With r2SCAN, we obtain for Zr2Ag3In3 (space group Pmmm) a bare intraband plasma frequency ħω_p of 3.66 eV, a smallest principal Drude plasma energy ħω_p of 3.31 eV, an energy of the lowest-lying plasmon of 12.16 eV, a solar absorptance of an opaque sample of 47 %, a fraction of daylight transmitted by a 10-nm-thick film of 32 % and a width of the hyperbolic region of 0.00 eV.
Calculations on CuGa (space group C2/m) with r2SCAN yield a volume per atom of 13.9 A^3/atom.
With HSE06, we obtain for Sn₄GaMg (space group P2₁/c, monoclinic) a calculated bandgap energy of 0.00 eV.
Calculations on La3Ni4Ge4 (space group Immm) with r2SCAN yield an interband ε2 at 0.5 eV of 59, an interband ε2 at 0.75 eV of 39, an interband ε2 at 1 eV of 26, an interband ε2 at 1.25 eV of 20, an interband ε2 at 1.5 eV of 16 and an interband ε2 at 2 eV of 12.